- TiV₃ (space group Cmcm): LAK DOS near EF (about ±0.2 eV) 1.486 states/eV per atom
- LaRuSi₃ (space group I4mm): r2SCAN DOS near EF (about ±0.2 eV) 0.355 states/eV per atom
- MgYAlPb₂ (space group P3m1): HSE03 DOS near EF (about ±0.2 eV) 0.159 states/eV per atom, Hill-averaged shear modulus GH 27.42 GPa, aggregate Young's modulus Y (VRH) 69.83 GPa, C11 88.94 GPa, C12 37.37 GPa, C13 30.09 GPa
- WIr₂Cu (space group I4/mmm): r2SCAN DOS near EF (about ±0.2 eV) 0.400 states/eV per atom, average electron speed at the Fermi level 6.300 10⁵ m/s